First-principles data

Within rev-vdW-DF2, surface-bound AlI2 on aluminum-terminated Al3Ti(110) is found to have a minimum bond length from adsorbed-species aluminum to surface titanium of 2.58 Å, a shortest aluminum-aluminum bond from adsorbate to surface of 2.89 Å, a minimum bond length from adsorbed-species iodine to surface aluminum of 2.96 Å and an aluminum–iodine bond length in the adsorbate of 2.66 Å.
Within rev-vdW-DF2, AlBr3 adsorbed on Al-terminated γ-TiAl(110) is found to have a minimum bond length from adsorbed-species aluminum to surface titanium of 2.68 Å, a shortest aluminum-aluminum bond from adsorbate to surface of 2.77 Å, a minimum bond length from adsorbed-species bromine to surface aluminum of 2.54 Å and a largest Al-Br bond length inside the adsorbate of 2.57 Å.